Computed values

r2SCAN gives VCrBe4 (P-3m1) a bulk modulus of 128 GPa.
r2SCAN+U gives CeBr3 (P6_3/m) a heat of formation of -2.25 eV atom⁻¹. In the lab, CeBr3 (P63/m) shows a formation enthalpy of -882.82 kJ/mol (298.15 K).
r2SCAN predicts that NaEuPO4 (P-3m1) has a calculated band-gap energy of 1.24 eV.
r2SCAN+rVV10 predicts that AcICl3 (P-1) has an average volume per atom of 32.1 Å³ per atom.
r2SCAN+rVV10 gives OsOF5 (Pnma) a D_calc of 5.47 g cm⁻³, a signed distance to the hull of all other phases (positive above) of -44 meV atom⁻¹ and a cohesive energy (E_coh) of 4.05 eV atom⁻¹.
PBE predicts that CrRh2Te4 (C2/m) has a net magnetic moment μ of 0.00 Bohr magnetons per atom.
r2SCAN predicts that LiCuFe4O8 (R3m) has a largest atom-resolved magnetic moment of 3.60 Bohr magnetons, a saturation magnetic polarisation J_s of 0.66 T, an abs(P(E_F)) of 100 % and an energy of the lowest non-ferromagnetic order relative to the ferromagnetic state of -220 meV per magnetic atom.
HSEsol gives cubic RbPbBr3 (Pm-3m) a calculated band-gap energy of 2.02 eV.
r2SCAN+U predicts that perovskite RbCoF3 has a net magnetic moment μ of 0.00 Bohr magnetons per atom.
r2SCAN predicts that Li3Ni3MnO8 (C2/m) has a heat of formation of -1.66 eV atom⁻¹.
r2SCAN predicts that NaY(CO3)2 (P-6c2) has a heat of formation of -2.25 eV atom⁻¹.
r2SCAN gives BaPd2P (P4/nmm) an average volume per atom of 23.0 Å³ per atom.
r2SCAN predicts that Zr2TaNbB4 (Pmm2) has a D_calc of 8.39 g cm⁻³, a cohesive energy (E_coh) of 7.09 eV atom⁻¹ and a N(E_F) of 0.51 per eV per atom.
r2SCAN+rVV10 gives Cs2AgGaF6 (Fm-3m) a calculated band-gap energy of 3.34 eV.
r2SCAN predicts that ordered Zr0.2Ti0.8C (R-3m) has a D_calc of 5.30 g cm⁻³, a signed distance to the hull of all other phases (positive above) of 46 meV atom⁻¹, a cohesive energy (E_coh) of 7.19 eV atom⁻¹ and a N(E_F) of 0.13 per eV per atom.
r2SCAN predicts that LuUB8 (Cmmm) has a D_calc of 8.37 g cm⁻³, a signed distance to the hull of all other phases (positive above) of 11 meV atom⁻¹, a cohesive energy (E_coh) of 6.50 eV atom⁻¹ and a N(E_F) of 0.21 per eV per atom.